DFT results

According to transition-state theory on RPBE//r²SCAN+rVV10, the reaction OH* + AcOH → OAc* + H2O (surface group's replacement) on α-cristobalite SiO2(101) slab with 4.9 single Si–OH groups per square nanometer of surface (in-plane supercell area of 1.63 nm²) (remark: not checked against measurements) has a base-10 logarithm of the forward reaction rate (s⁻¹ per vacant site) for the gaseous reactant at 1 Torr and 100 °C of -16.5, a base-10 logarithm of the forward reaction rate (s⁻¹ per vacant site) for the gaseous reactant at 1 Torr and 200 °C of -13.0, a base-10 logarithm of the forward reaction rate (s⁻¹ per vacant site) for the gaseous reactant at 1 Torr and 300 °C of -10.6, a base-10 logarithm of the forward reaction rate (s⁻¹ per vacant site) for the gaseous reactant at 1 Torr and 400 °C of -9.0, a log10 of the rate constant (s⁻¹) for reaction from the adsorbed state at 100 °C of -7.7 and a log10 of the rate constant (s⁻¹) for reaction from the adsorbed state at 200 °C of -3.5.
At the HSE level, the Hg_{Ge} defect in rutile germanium dioxide (charge 0, spin 1, about D2h symmetry, nucleus: O with 3 Ge at 1.87 to 1.89 Å, 4.37 Å from the atom with the most spin, mean of 2 alike) shows an atomic p spin population ρ_p (PAW sphere) of 0.024 electrons.
At the HSE level, the (Ta_{Zr} + H_{i}) complex in monoclinic zirconia in P21/c, No. 14 (charge -1, spin 1/2, about C1 symmetry, nucleus: H with 1 Ta at 1.81 Å and 1 Zr at 2.18 Å, part of the defect, 1.81 Å from the atom with the most spin) shows an isotropic component of the ¹H hyperfine tensor of -22.8 MHz, a ¹H dipolar hyperfine coupling T (A∥ = a_iso + 2T) of 7.11 MHz, a Voronoi spin population of the atom of 0.004 electrons and a spin-up minus spin-down s occupation in the atom's PAW sphere of -0.006 electrons.
At the r²SCAN level, an O atom (bonded to 4 In; 3.91 Å from the defect) at an O vacancy (charge +2; the missing O was bonded to 2 In and 2 Zn; nearest metals In at 2.1 Å, In at 2.2 Å, Zn at 2.4 Å, Zn at 2.7 Å and Zn at 3.3 Å) in amorphous indium-zinc oxide (1:1 In:Zn) (remark: not checked against measurements; a learned potential made the glass; without the cell's charged background, about 0.2 eV higher per unit of positive charge; with the core hole its sign may differ) shows an O 1s binding energy shift in the initial-state approximation, relative to the O mean in the pristine film of -0.04 eV and an initial-state oxygen 1s core-electron binding energy minus that of the same atom without the defect of 0.14 eV.
According to r²SCAN, an In atom (bonded to 6 O; 3.64 Å from the defect) at an O vacancy with one H 4.3 Å away (charge -1; as H on metal; the missing O was bonded to 2 In and 2 Zn; the metals nearest to the vacant site are In at 1.7 Å, Zn at 1.9 Å, Zn at 2.0 Å, Zn at 2.6 Å and Zn at 3.3 Å) in In-Ga-Zn oxide (amorphous, 1:1:2 metal atomic ratio) (remark: not checked against measurements; a learned potential made the glass; it may ionize in a larger cell; metals trap two of the electrons, and in HSE06 such forms are almost never as stable as charge +1; includes a lasting rearrangement of the glass; without the cell's charged background, about 0.2 eV higher per unit of positive charge; with the core hole its sign may differ) has an In 1s binding energy shift in the initial-state approximation, relative to the In mean in the pristine film of -0.07 eV and an initial-state indium 1s core-electron binding energy minus that of the same atom without the defect of 0.10 eV.
According to r²SCAN+rVV10 + harmonic transition-state theory on rescaled r²SCAN geometries and vibrations, I interstitial migration in Ni2Al3 in P-3m1, No. 164 (kick-out configuration with I in place of Al at the energy minimum, transport along the fastest axis [001]) (remark: not checked against measurements; the lowest interstitial has a host atom off its site, which may take a high barrier to reach; in the undisturbed crystal it would dissolve less, bind to vacancies much more strongly and perhaps move faster; one saddle of the network is mostly a move of host atoms, with an assumed prefactor; most of the impurity would be trapped at vacancies, so a measured diffusivity would be lower; reaching this path from the most stable site may cost more) has a base-10 logarithm of the diffusivity D (m²/s) at 100 °C of -27.4, a base-10 logarithm of the diffusivity D (m²/s) at 400 °C of -18.5, a base-10 logarithm of the diffusivity D (m²/s) at 800 °C of -14.3, a diffusion activation energy Q (from the slope of the Arrhenius plot at 400 °C) of 1.48 eV and a base-10 logarithm of the Arrhenius prefactor for diffusion in m²/s at 400 °C of -7.3.
According to HSE, the (Ta_{Hf} + Y_{Hf}) complex in HZO in Pc, No. 7 (polar orthorhombic phase, Hf and Zr in alternate (001) planes, charge +1, spin 1/2, about C1 symmetry, nucleus: Hf with 7 O at 2.03 to 2.22 Å, 2.21 Å from the atom with the most spin) (remark: a lower, rearranged state exists; the isotropic part lacks core polarization) has an isotropic component of the ¹⁷⁷Hf hyperfine tensor of -22.4 MHz and a ¹⁷⁷Hf dipolar HFC A_dip (A∥ = A_iso + 2A_dip) of -0.74 MHz.
According to LC-ωPBE-D3(BJ)/SMD//B3LYP-D4, the aqueous oxidation of the Si-Si bond of Si(OH)3-SiH2BH3⁻ (a cluster model of boron-doped silicon) by H2O2 (microsolvated by 3 additional waters, 1 mol/L etchant, concerted oxidation) (remark: this method missed its lab check) has a ΔG of the reactant complex vs. separated reactants (25 °C) of 25.0 kJ/mol, a Gibbs free energy of activation from the separated reactants, 2 × Si–O formed, Si–Si and O–O broken, 3 H transferred, T = 25 °C of 142.0 kJ/mol and a product-complex free energy at 25 °C, referenced to the free reactants of -522.3 kJ/mol.